Computed values

indium gallium zinc oxide in P2/m, monoclinic, substitutional sulfur on the oxygen site (S_{O}), with its cations ordered, on the O site with 2 Ga + 2 Zn neighbours at a mean 2.03 Å, net spin 0 μB at charge +2 and 1 μB at charge +1, in a metastable form at charge +2 | HISS (remark: one charge is never the lowest (negative U); this method missed its lab check) | (+2/+1) double donor level above the valence band 1.54 eV | (+2/+1) double donor level below the conduction band 2.50 eV
β-Si₃N₄(0001) slab carrying 6.0 OH and 6.0 NH surface groups per nm², bis(cyclopentadienyl)dihydridomolybdenum adsorbed, 1.50 nm² cell | ωB97M-V//r²SCAN+rVV10 (remark: not checked against measurements; the slab has a lower form) | energy change on adsorption of the intact molecule (negative if bound) -0.96 eV
amorphous indium-zinc oxide (1:3 In:Zn), 18 In atoms, defect-free, quenched sample 3 | r2SCAN (remark: such values missed their lab check, which had only other elements; a learned potential made the glass) | mean absolute ¹¹⁵In quadrupolar coupling constant C_Q over all sites 184 MHz | average magnitude of C_Q(¹¹⁵In) for the 10 In atoms bonded to 5 O 180 MHz | average magnitude of C_Q(¹¹⁵In) for the 8 In atoms bonded to 6 O 189 MHz
reaction H2* + F* → HF* + H* on Si-terminated hexagonal MoSi2(10-11) | optB88-vdW//rev-vdW-DF2 (remark: the same calculation in rev-vdW-DF2 missed its lab check; DFT didn't follow the whole path) | activation energy Ea (reference: reactants adsorbed separately) 1.44 eV
hafnium(IV) oxide, lattice O atom given an initial recoil energy, monoclinic baddeleyite structure, axes a < b < c, β = 99°, bonded to 4 Hf, 192-atom cell at 0 K, kicked about 3° off [-100], 43° from pointing at a bonded neighbour, on a line that passes 1.2 Å from the O atom 2.2 Å ahead | r²SCAN molecular dynamics (remark: this method missed its lab check in oxides; may be off, as a trajectory didn't conserve energy well; from the kinematics of one head-on collision with a free atom) | threshold Xe ion energy for any lasting displacement damage 50.9 eV | knock-on threshold Eth (incident electron energy, any stable defect) 128 keV
the gas-phase reaction Ru(C2H5)Cp(CO)2 + Si(O)(OSiH3)3 → Ru(C2H4)Cp(CO)2 + Si(OH)(OSiH3)3, second reactant: a molecular model of a non-bridging oxygen, which is an Si-O radical; surface modeled: silica | PBE0-D3(BJ)//ωB97X-D3(BJ) (remark: not checked against measurements) | ΔHr(T = 298 K) -126.4 kJ/mol
first intermediate in the aqueous cleavage of the Ge-O bond of Ge(OGeH3)(OH)2-OGeH3 (a cluster model of GeO2) by water, 3 further explicit waters, in pure water, associative path; at this point: adduct | ωB97M-V/SMD//B3LYP-D4 | WBI(Ge–O_leaving) 0.68 | central Ge atomic charge (IAO) 1.72 e | IAO partial charge of the leaving oxygen atom -0.96 e
tetragonal (P42/nmc) HfO2 with Al on 12.5% of the cation sites and compensating vacancies on 3.12% of the O sites, clamped to the polar phase's (001) plane at 0% biaxial strain, in its own lowest orientation, one quasi-random Hf28Al4O62 cell | r²SCAN+rVV10 (remark: the tetragonal cell is distorted, and is tetragonal only on average) | mean qB(Al) 2.58 e | mean qB(Hf) 2.73 e | mean qB(O) -1.40 e
reaction tmm* + O* → CH2C(CH)CH2* + OH* on Ru(0001), tmm: trimethylenemethane | rev-vdW-DF2 (remark: this method missed its lab check) | activation energy Ea (reference: reactants adsorbed separately) 1.88 eV
4H-carborundum in P6₃mc, hexagonal, substitutional beryllium on the silicon site (Be_{Si}), 4H polytype, hexagonal (h) Si site, charge -2, no free-carrier scattering, 1e20 defects/cm³, 300 K, relaxation-time approximation | HSE06 (partly with r²SCAN force constants) + T-matrix and Boltzmann transport (remark: the same calculation in r2SCAN missed its lab check on dopants that give free carriers; the defect's scattering is probably a little low; the change in the bonds probably reaches beyond the atoms calculated) | vibrational frequency below which modes carry 50% of the phonon heat flux 4.3 THz | phonon mean free path ℓ at which the normalised accumulated κ is 50% 1000 nm
OsAl in Pm3̄m, cubic, interstitial fluorine atom (Fᵢ), most stable site, F next to 2 Al and 2 Os, F taken from HF with release of H2 | r2SCAN (remark: not checked against measurements) | solution energy E_sol excluding zero-point energy 3.97 eV | solution energy E_sol including zero-point energy 3.92 eV
Si at the Σ5 [001] symmetric tilt grain boundary with (310) boundary plane in fcc Ir, interstitial, 1.07 solute atoms per nm² | r²SCAN + Landauer transport (remark: this method missed its lab check on pure metals' clean boundaries; may not be converged) | impurity-induced excess boundary resistance (resistance × area) -0.023 fΩ m² | AR 0.766 fΩ m² | mean electron reflection probability 61.0 % | G/A (Landauer) 0.7965 ×10¹⁵ S/m²
(100)-oriented HfF₄ surface, reaction Hf(hfac)2* + 2 F* → Hf vacancy + HfF2(hfac)2(g) at a top Hf atom (originally bonded to 6 F), 1.52 nm² cell | HSE06-D3(BJ)//r²SCAN+rVV10 (remark: not checked against measurements; a state may be metastable; crowded by its periodic images) | energy change on desorption of the etch product 3.33 eV
bare RuAl(110), Cl atom (in ClSi; bonded to Si) of reacted SiH2Cl2 (split into ClSi (on Ru), 2 × H (on Ru) and Cl (on Al and Ru)), coverage 1.00 per nm² | PBEsol ΔSCF on r²SCAN+rVV10 geometries (remark: not checked against measurements; other products may be lower) | BE(Cl 2p3/2) + Φ(adsorbate-free surface) − BE(Cl 2p3/2, Cl bonded to Si in SiH₂Cl₂ gas) -2.48 eV
polar o-ZrO₂ co-doped with cation-site La (3.12%) and anion-site F (1.56%), stress-free, one quasi-random Zr31LaO63F cell, uniform polarization reversal with oxygen crossing the cation planes, through Pbcm | r²SCAN+rVV10 | transition-state volume per cation 33.48 Å³ | calculated band gap Eg (at the transition state) 4.43 eV
vapor-phase conversion of NbCl₅ and CH₃ into NbCl₄ and CH₃Cl by an abstraction mechanism | CCSD(T)//ωB97X-D3(BJ) (remark: the same calculation in ωB97M-V missed its lab check on transition metals' reaction enthalpies) | ΔHr(T = 298 K) -66.6 kJ/mol